a shorted capacitor of wurtzite Al0.67Sc0.33N (0001) between Al(111) electrodes, 8 cation planes thick, ordered alloy with zigzag chains of the rarer cation, fcc Al strained to fit the film, abrupt single-domain model, with 1/3 F added for each outermost cation at its top interface, polarized away from the top interface, at the interface that the polarization points away from by r2SCAN+rVV10 (remark: not checked against measurements; an electrode reconstructed) → areal density of contacts between fluorine in the film and aluminum in the electrode 7.2 per nm², minimum distance between F in the film and Al in the electrode 1.82 Å, interatomic distance averaged over F(film)···Al(electrode) contacts 1.84 Å, areal density of contacts between nitrogen in the film and aluminum in the electrode 7.2 per nm², minimum distance between N in the film and Al in the electrode 1.83 Å, interatomic distance averaged over N(film)···Al(electrode) contacts 1.84 Å